## cubic Si (space group Fd$\bar{3}$m, No. 227), Fe interstitial at the 30° Shockley partial dislocation, Burgers vector 1/6⟨112⟩, line along ⟨110⟩, glide plane (111), core structure: glide set, with its core atoms paired along the line, one defect per 15.4 Å of line
r²SCAN results
remark: this method missed its lab check; for the charge and state that HSE06 prefers
defect–dislocation binding energy at E$_{F}$ = E$_{V}$ + 0.14 eV, positive for attraction: 0.26 eV
defect–dislocation binding energy at E$_{F}$ = E$_{V}$ + 0.73 eV, positive for attraction: 0.27 eV